Simulation summary

AsP5, antimony substitutional on phosphorus (Sb(P)) (site 2 of 5) in a sheet, 1 out of 25
functional: HSE06
remark: doubtful
ionisation energy: 5.43 eV